DFT results

r2SCAN+rVV10 gives KBaTaS$_4$ in P2$_1$/m, monoclinic a calculated VBM–CBM gap of 2.85 eV.
hybrid DFT (HSE06) predicts that Hg$_3$Tl$_2$S$_2$ in Cmmm, orthorhombic has a calculated VBM–CBM gap of 0.65 eV.
hybrid DFT (HSE06) gives LaCuSn in F-43m a calculated VBM–CBM gap of 0.00 eV.
hybrid DFT (HSE06) gives Ba$_4$Zn$_2$Si$_{21}$ in Ama2, orthorhombic a calculated VBM–CBM gap of 0.00 eV.
DFT (r2SCAN) predicts that Pb$_4$Sn$_2$Sb$_2$O$_{13}$ in Imm2, orthorhombic has a calculated VBM–CBM gap of 1.74 eV.
DFT (r2SCAN) predicts that CaBi2O5 in P21/c has a calculated VBM–CBM gap of 1.35 eV.
DFT (r2SCAN) gives Ba$_4$SrAl$_5$Sn in P$\bar{6}$m2, hexagonal a calculated VBM–CBM gap of 0.00 eV.
hybrid DFT (HSE06) gives K$_3$Ag$_2$CdBr$_9$ in P$\bar{3}$m1, trigonal a calculated VBM–CBM gap of 0.00 eV.
DFT (r2SCAN) gives La$_2$LuRhO$_6$ in P2$_1$/c, monoclinic a calculated VBM–CBM gap of 2.13 eV.
r2SCAN+U gives Ni2FeSnO6 in R3 a calculated VBM–CBM gap of 0.00 eV.
r2SCAN+rVV10 predicts that SrNi in P6$_3$/mmc, hexagonal has a calculated VBM–CBM gap of 0.00 eV.
DFT (r2SCAN) predicts that YFe$_4$In in F$\bar{4}$3m, cubic has a calculated VBM–CBM gap of 0.00 eV.
hybrid DFT (HSE06) gives AgN2HO6 in C2/c a calculated VBM–CBM gap of 4.53 eV.
hybrid DFT (HSE06) gives PdBr2 in C2/c a calculated VBM–CBM gap of 1.85 eV.
hybrid DFT (HSE06) predicts that RbTb(SeO4)2 in P-3 (remark: 4f levels left out) has a calculated VBM–CBM gap of 6.15 eV.
hybrid DFT (HSE06) gives Li$_2$PbSnSeS$_3$ in Cm, monoclinic a calculated VBM–CBM gap of 2.73 eV.